## rhombohedral ScIn3S6 [R3], Sb-on-S substitution (site 2 of 2), 1 in 18
r2SCAN results
calculated max. energy gap near E_F: 0.647 eV
calculated HOMO-LUMO gap: 0.000 eV

## FrRb2Au3 [P4/mmm]
r2SCAN+D4+SOC results
calculated max. energy gap near E_F: 0.668 eV
calculated HOMO-LUMO gap: 0.668 eV